With MACE-MPA-0 (machine-learned potential), we obtain for tetragonal Al4Ga3LiCa2 (P-4m2, #115) an E_form of -0.32 eV per atom.